First-principles data

[CHGNet 0.3.0 (machine-learned potential)] Y2MnFeO6 [P4/mmm]: volume per atom = 11.6 Å³ per atom
[GGA-PBEsol] Heusler MnCo₂Ga: DOS within ~0.2 eV of EF = 0.545 states/eV per atom, Fermi velocity averaged over the Fermi surface = 1.939 10⁵ m/s, spin polarization around the Fermi energy = 75.84 %, polycrystalline shear modulus in the Voigt-Reuss-Hill approximation = 94.45 GPa, aggregate Young's modulus Y (VRH) = 248.2 GPa, stiffness matrix element C11 = 279.1 GPa
[GGA-PBEsol] ErNbO4 [I-4m2]: ΔHf = -2.99 eV atom⁻¹
[PBE+D3(BJ)] Pd3Bi2AlBr2 [I-4m2]: DOS within ~0.2 eV of EF = 0.320 states/eV per atom